compound; space group; case; experiment; functional; remark; result
B₂PAs; P4̄m2; +1.5% biaxial strain in the (100) plane, other dimensions held; -; DFT-r2SCAN; without LO-TO splitting; highest Γ-point phonon frequency 747 1/cm
Cr₂Ni₅Pt; I4/mmm; -; -; DFT-r2SCAN; doubtful; total magnetic moment per atom 0.55 μB per atom
GaAl₃As₂PSb; Pm; -; -; DFT-PBEsol; -; atomic volume 23.7 Å3/atom
HfTa₂Pt₂S₁₀; C2/m; +1.5% biaxial strain in the (100) plane, other dimensions held; -; r2SCAN+D3(BJ); without LO-TO splitting; highest Γ-point phonon frequency 370 1/cm
AgPS3; Immm; -; -; DFT-r2SCAN; -; "calculated density 3.168 g/cm3; mean nearest-neighbor separation 2.168 angstrom; cell length a 6.988 angstrom; b-axis length 7.951 angstrom; c-axis lattice parameter 8.868 angstrom; average distance from the Ag site to its 13 nearest neighbors 3.414 angstrom"
Ta₃NbV₄Al₄; Pmm2; -; -; optB86b-vdW; doubtful: it includes the strain energy of another functional's geometry; alloy formation enthalpy from the Imma parent compounds TaVAl and NbVAl 0.662 meV per atom
YInCu₂Te₄; P2/m; -; -; DFT-r2SCAN; -; average distance from the In site to its 6 nearest neighbors 3.015 angstrom
W₆AlSi; Pm3̄; -; -; LDA (VWN); -; DOS near EF (about ±0.2 eV) 0.447 states/eV per atom
Cu2Al2Se3Te; C2; -; -; DFT-HSE06; -; calculated E_gap 2.10 eV
RuCoAl; Cmcm; -; -; r2SCAN+rVV10; -; total magnetic moment per atom 0.90 μB per atom
TaNbV₃Al; R3m; -; -; DFT-r2SCAN; -; "calculated density 8.295 g/cm3; mean nearest-neighbor separation 2.618 angstrom; mean separation ⟨d⟩ between niobium and its 16 closest neighbors 2.995 angstrom; mean separation ⟨d⟩ between tantalum and its 16 closest neighbors 2.994 angstrom"
CaGeS₂; Pm; -; -; DFT-PBEsol; doubtful; static dielectric constant 46.0
In2S3; R-3c; at 4 GPa; In2S3 (β, I41/amd) at ambient pressure: smallest direct gap = 2.03 eV (300 K, optical); DFT (LDA); -; calculated lowest direct band-gap energy E_dir 0.944 eV
Rb₂SCl₆; Fm3̄m; +1% uniaxial strain along [111]; -; HSE06+BSE; -; "binding energy of the lowest Q = 0 exciton 1.048 eV; energy of the first bright exciton 2.403 eV"
ScTiCo₄; F4̄3m; -; -; SevenNet-0 (machine-learned potential); -; "longitudinal wave speed cL in a polycrystal 5.567 km/s; aggregate shear-wave velocity VS 2.469 km/s; Debye temperature from elastic constants 354.6 K"
Zn₂Ge₂P₂SbAs; P1; -; -; GLLB-SC; -; mh* (harmonic average over directions) 0.128 m_e